Simulation summary

* interstitial F in amorphous In-Ga oxide (In:Ga = 1:1), at a site where it rests at charge -1 as a fluoride ion, with F bonded to In at 2.22 Å, In at 2.35 Å, In at 2.53 Å, Fermi level at the conduction band minimum, against ½F2: HISS (remark: a learned potential made the glass; not checked against measurements; one site in one model) formation energy of the defect in the -1 charge state -3.36 eV
* self-trapped hole center in the peroxide configuration (q = +2) in amorphous In-Ga-Zn oxide (1:3:6 cation ratio), on atoms within a few Å of an O site at the top of the valence band, originally bonded to Zn at 1.83 Å, Zn at 1.84 Å, Zn at 1.89 Å, Fermi level at the conduction band minimum, against the perfect film: DD-PBE0 (remark: a learned potential made the glass; not checked against measurements, and a related check on crystals missed; one site in one model) formation energy of the defect in the +2 charge state 5.47 eV